Formula	Space group	Case	Functional	Remark	Mean lattice thermal conductivity at 500 K by the Boltzmann equation in r2SCAN+U [W/(m K)]	Lattice thermal conductivity in its worst direction at 500 K by the Boltzmann equation in r2SCAN+U [W/(m K)]	Ratio of the best direction's lattice thermal conductivity to the worst's at 500 K by the Boltzmann equation in r2SCAN+U	Mean lattice thermal conductivity in grains of 50 nm at 500 K by the Boltzmann equation in r2SCAN+U [W/(m K)]
Ba3CdCo2O6	C2, no. 5	temperature: 500, grain: 50	Boltzmann equation in r2SCAN+U	without scattering by spins	1.16	0.98	1.37	0.96